Formula & Symmetry & Method & Long-wavelength refractive index & Clamped-ion dielectric permittivity ε(∞) & Refractive index at 589 nm & Long-wavelength refractive-index anisotropy & Refractive-index anisotropy at 589 nm & Direct optical absorption onset E_onset at 1 μm⁻¹ [eV] \\
\hline
Sr2PbPuO6 & No. 14 & r2SCAN shifted to the HSE06 gap & 2.34 & 5.47 & 2.64 & 0.040 & 0.200 & 2.14 \\